DFT results

At the r²SCAN level, B-V<sub>2</sub>O<sub>5</sub> (C2/c) shows a mean distance from V to its 6 nearest neighbours of 1.907 Å.
At the r²SCAN level, Ta<sub>3</sub>VIr<sub>2</sub>Co<sub>4</sub> (Amm2) shows a mean distance from V to its 6 nearest neighbours of 2.392 Å.
According to r²SCAN+D3(BJ), Nb3VS8 (Imm2) has a mean distance from V to its 6 nearest neighbours of 2.406 Å.
According to PBEsol, V<sub>2</sub>Sn<sub>3</sub>Te<sub>10</sub> (C2/m) has a mean distance from V to its 6 nearest neighbours of 2.688 Å.
At the PBEsol level, UVMoO<sub>6</sub> (Cm) shows a mean distance from V to its 6 nearest neighbours of 1.968 Å and a mean distance from Mo to its 6 nearest neighbours of 1.996 Å.
At the r²SCAN level, Ti<sub>3</sub>VMoC<sub>5</sub> (Cm) shows a mean distance from V to its 6 nearest neighbours of 2.128 Å and a mean distance from Mo to its 6 nearest neighbours of 2.161 Å.
According to r²SCAN, Nb<sub>2</sub>Ta<sub>2</sub>VAl (C2/m) has a mean distance from V to its 6 nearest neighbours of 2.572 Å and a mean distance from Ta to its 6 nearest neighbours of 2.636 Å.
According to r²SCAN+D3(BJ), W<sub>2</sub>VMoS<sub>2</sub>Te<sub>5</sub>Se (P1) has a mean distance from V to its 6 nearest neighbours of 2.591 Å.
At the r²SCAN level, NbVSn<sub>2</sub>S<sub>6</sub>Se<sub>2</sub> (Cm) shows a mean distance from V to its 6 nearest neighbours of 2.475 Å and a mean distance from Nb to its 6 nearest neighbours of 2.516 Å.
At the r²SCAN+D3(BJ) level, SnV<sub>2</sub>S<sub>6</sub> (C2/m) shows a mean distance from V to its 6 nearest neighbours of 2.387 Å.